r²SCAN gives the Co 2p photoelectron line of Co2MnAl [Fm-3m] (reference: CoTe2, in space group 164) a core-level binding energy referenced to the Fermi level of 777.88 eV, a core-level shift of -0.18 eV, a core-level shift in the initial-state approximation of -0.13 eV and a screening correction to the initial-state core-level shift of -0.05 eV.
r2SCAN+rVV10 and r2SCAN gives InSbSe [Cm] a frequency of the strongest IR mode of 157 cm⁻¹, an I_IR of the strongest band of 119 km/mol, a total infrared absorption intensity of 565 km/mol and a highest longitudinal-optic (LO) polar mode frequency of 215 cm⁻¹.
r²SCAN predicts that NaY(BH4)4 [C2221] has a NLO coefficient d_powder of 0.03 pm/V, a d_max for E(2ω) ∥ E(ω) of 0.04 pm/V and a Miller coefficient of 0.013 pm/V.
r2SCAN with spin–orbit coupling gives conduction electrons in InGa2N3 [Cc] a Seebeck coefficient (1e+18 cm⁻³ doping, 600 K) of -317 μV K⁻¹, a Seebeck coefficient (1e+19 cm⁻³ doping, 600 K) of -142 μV K⁻¹ and a Seebeck coefficient (1e+20 cm⁻³ doping, 600 K) of -45 μV K⁻¹.